First-principles data

compound  symmetry  functional  excess enthalpy over a mechanical mixture of Pmm2 GaAl3PAs3 and Pmm2 GaIn3PAs3 [meV atom⁻¹]
ordered Ga0.25Al0.5In0.25P0.25As0.75  Pm, No. 6  DFT-r2SCAN  6.429